Simulation summary

Task: estimate the r2SCAN result for the (001) face of orthorhombic CoFe₂Pt [Cmcm] (thickness t = 4.1 Å) (remark: doubtful: it includes the strain energy of another functional's geometry).
Answer: γ_surf 1.75 J m-2

Q: What does SevenNet-l3i5+D3(BJ) (machine-learned potential) give for Ruddlesden-Popper Ba₂O₄Pb [I4/mmm]?
A: The formation enthalpy is -2.08 eV per atom.

Q: What does LDA give for monoclinic GaInSeTe [Cm]?
A: The V/N is 29.0 Å^3/atom.

Q: What does r2SCAN give for a neutral Fe-on-Ir antisite in cubic CuFeIr₄Se₈ [F4̄3m] (28-atom simulation cell, with respect to the elemental phases) (remark: not the ground state; doubtful: it includes the strain energy of another functional's geometry)?
A: The E_form is 0.51 eV.